First-principles data

Crystal  Symmetry  Case  Functional  Result
ordered ZnS₀.₆Te₀.₄  C2, #5  +1.5% uniaxial deformation along [010]  PET-OMat-S (machine-learned potential)  strain energy 0.820 meV/atom; uniaxial normal stress (compression negative) 0.744 GPa
PbSi2CGe2  Imm2  -  r2SCAN  theoretical density 5.353 g/cm3; average distance from each atom to its closest neighbor 2.226 angstrom; unit-cell edge length a 3.100 angstrom; b 3.785 angstrom; lattice parameter c 22.24 angstrom; avg. NN distance at the Pb site (2 neighbors) 2.454 angstrom
TaNb2Mo3  P4/mmm  on the lattice of TaW2Mo3  PBEsol  bulk resistivity at room temperature 4.1 micro-ohm cm
BaRhCoP2  I-4m2  on the lattice of BaRhCoAs2  r2SCAN  electronic density of states near the Fermi level (within about 0.2 eV) 0.543 states/eV per atom; spin polarization ratio near the Fermi energy 35.84 %; largest atomic spin magnetic moment 0.945 Bohr magnetons